optB86b-vdW predicts that trigonal Na1 Te6 Zr3 (P-3m1) has a heat of formation of -0.9 eV/atom. r²SCAN+rVV10 gives hcp scandium a heat of formation of 0.0 eV/atom. DFT (r2SCAN) gives monoclinic Cd24 Mn1 O32 Zn7 (Cm) a heat of formation of -1.3 eV/atom. r²SCAN+rVV10 gives alpha-bismuth sesquioxide (P21/c) a heat of formation of -1.3 eV/atom. Measurements on it find a formation enthalpy of -574 kJ/mol (monoclinic, 298 K).